Computed values

Calculations on the ScAgF4 (010) surface (space group P21/c, no. 14) (d_slab = 7.8 Å) with HSE06 yield a calculated band gap of 4.31 eV.